First-principles data

* the gas-phase dissociative electron attachment e⁻ + GeMe3(SMe) → GeMe3 + SMe⁻: ωB97M-V//ωB97X-D3(BJ) (remark: not checked against measurements) 0 K thermochemical limit for the reaction 1.57 eV
* dissociative attachment (e + RuH → Ru⁻ + H, gas phase): CCSD(T)//ωB97X-D3(BJ) (remark: not checked against measurements; an atom's spin-orbit lowering may be too small) 0 K thermochemical limit for the reaction 1.60 eV
* gas-phase dissociative ionization e⁻ + AlCl3(thf) → AlCl3 + THF⁺ + 2 e⁻, thf: tetrahydrofuran: ωB97M-V//ωB97X-D3(BJ) (remark: not checked against measurements) 0 K thermochemical limit for the reaction 10.83 eV
* reaction NbCl2(g) + e⁻ → NbCl⁻(g) + Cl(g): r2SCAN-D4//ωB97X-D3(BJ) (remark: not checked against measurements; a ground state's spin is unsure) 0 K thermochemical limit for the reaction 3.83 eV